Computed values

crystal	symmetry	system	theory	remark	IP [eV]
CoSb2O3Br2	-	point defect F_O (site 2 of 2) in a sheet, 1 in 12	hybrid DFT (HSE06)	not the ground state	4.32
Mn2GeSe4	I-42m	(101)-oriented surface, 15.2 Å film	MGGAC	not the ground state	6.18
AgCd2GaO4	I-42m	(100)-oriented surface, 10.2 Å film	r2SCAN+D3(BJ)	-	6.74
Si4CGe3	I-42m	(100)-oriented surface, 13.1 Å film	r2SCAN+SOC	-	4.96
Ba2BiNbO6	C2/m	(010)-oriented surface, 9.0 Å film	DFT-LDA	-	4.30
cadmium(II) iodide (CdI2)	P-3m1	2D slab, 2 layers	HISS+SOC	-	6.94
Cd3ZnS3Te	P3m1	(11-20)-oriented surface, 6.2 Å film	hybrid DFT (HSE06)	-	6.20
B2S2O9	-	point defect V_B^{0} in a sheet, 52-atom cell	hybrid DFT (HSE06)	doubtful	9.55
Ga2AlN2P	Imm2	(100)-oriented surface, 5.1 Å film	PBEsol+D3(BJ)	-	5.37
MgBe2S3	Cc	(010)-oriented surface, 10.9 Å film	hybrid DFT (HSE06)	-	6.77
SnGeSi	Imma	(010) surface, 8.4 Å film, hydrogen-capped	hybrid DFT (HSE06)	-	4.31
silicon diphosphide (SiP2)	-	2D slab	r2SCAN+D3(BJ)	-	5.98
Pd3V2S8	P-3m1	2D slab, 2 layers	r2SCAN+D3(BJ)-ATM	-	6.92
CdSnHg2Se4	Pmn21	(010)-oriented surface, 15.0 Å film	hybrid DFT (HSE06)	-	5.00
CrPS3Te	C2/m	sheet, 1 layer	DFT (r2SCAN)	-	6.08
InGaSeTe	P3m1	2D slab, 2 layers	PBEsol+D3	doubtful	5.35
Hg2ZnSTe2	I-4m2	(100)-oriented surface, 4.3 Å film	DFT (PBEsol)	-	5.07
OII-hafnia	-	(010)-oriented surface, 8.2 Å film	DFT (PBEsol)	-	7.06
ZrS2I2	P-1	2D slab, 3 layers	HISS	-	6.90
MgSn4Te5	R-3m	(11-20)-oriented surface, 6.6 Å film	hybrid DFT (HSE06)	-	4.71
PtSe2Br2	C2/m	2D slab, 2 layers	HLE17	-	7.64
InGaSSe	Pmn21	(100)-oriented surface, 7.8 Å film	HLE16	-	6.88
YTaIr2Sb2	Pmn21	(110) surface, 12.0 Å film	SCAN+rVV10	-	3.94
MgCdZn4O6	C2/m	(100)-oriented surface, 13.0 Å film	hybrid DFT (HSE06)	-	6.16